Computed values

crystal & space group & case & theory & remark & result \\
\hline
alpha-tin & Fd$\bar{3}$m, No. 227 & $\mathrm{P_{Sn}}$, 1 in 32 & r²SCAN & - & lattice constant a 6.546 Å; mean distance from the doped site to its 4 nearest neighbours 2.673 Å; change in volume per atom -0.982 % \\
Zn$_4$CdS$_5$ & Cm, No. 8 & neutral $\mathrm{Va_{Zn}}$ (site 1 of 4), 30-atom cell & GGA-PBE & - & mean outward shift of the defect site's first shell of neighbours -0.036 Å; largest shift of a host atom 0.204 Å \\
NiZn & - & (110) film, about 12 Å thick, with Ag for the outermost Zn & r²SCAN & doubtful & density of states within about 0.2 eV of the Fermi level 0.525 states/eV per atom \\
Fe$_4$ScY & F$\bar{4}$3m, No. 216 & neutral $\mathrm{Va_{Fe}}$, 24-atom cell, from the pure elements & GGA-PBEsol & - & formation energy 2.44 eV \\
Ga$_4$Al$_2$In$_2$As$_5$N$_3$ & Pm, No. 6 & - & r²SCAN & - & mean distance from Ga to its nearest neighbour 2.062 Å; mean distance from Al to its nearest neighbour 1.891 Å \\
HfTi & C2 & - & GGA-PBEsol & - & lattice constant a 9.431 Å; lattice constant b 5.154 Å; lattice constant c 5.658 Å; density 9.835 g/cm³; mean distance to the nearest neighbour 2.860 Å; β of the conventional cell 123.5 ° \\
(100)-oriented AlFeF$_5$ surface & Immm, No. 71 & 9.0 Å film & GGA-PBEsol & - & surface energy 0.70 J/m2 \\
Al$_5$Cu & - & slab model of the (001) surface, about 13 Å thick ({111} on the underlying cubic axes) & GGA-PBEsol & - & density of states within about 0.2 eV of the Fermi level 0.379 states/eV per atom \\
TaSTe & R3m & sheet, 4 layers & rVV10 & - & cleavage energy 0.49 J/m2 \\
(0001)-oriented AlCoW surface & P3$_1$12, No. 151 & 4.3 Å film & GGA-PBE & doubtful: it includes the strain energy of another functional's geometry & surface energy 1.68 J/m2 \\
Ti$_3$NbO$_8$ & Cmmm, No. 65 & neutral $\mathrm{Va_{Ti}}$ (site 2 of 2), 24-atom cell & optB88-vdW & - & density of states within about 0.4 eV of the Fermi level 0.353 states/eV per atom \\
HgCdBr$_4$ & C2/m, No. 12 & two-dimensional crystal, 2 layers & PET-OMAD-S+D3(BJ) (machine-learned potential) & - & cleavage energy 0.33 J/m2 \\
(110)-oriented NiRu surface & P4/mmm, No. 123 & 12.8 Å film & GGA-PBE & - & density of states within about 0.2 eV of the Fermi level 1.579 states/eV per atom \\
WMoS4 & C2/m & sheet, 2 layers & GGA-PBE & - & ionization potential 5.25 eV \\
monoclinic sodium hydroxide & P2$_1$/m, No. 11 & - & r²SCAN & - & lattice constant a 3.380 Å; lattice constant b 3.372 Å \\
Sn$_2$Cu$_3$Ag$_3$ & Pmm2, No. 25 & neutral $\mathrm{Va_{Sn}}$ (site 2 of 2), under -0.75% of biaxial strain in the (100) plane (on the ordered crystal's own axes), 32-atom cell & DFT-LDA & - & density of states within about 0.4 eV of the Fermi level 0.282 states/eV per atom \\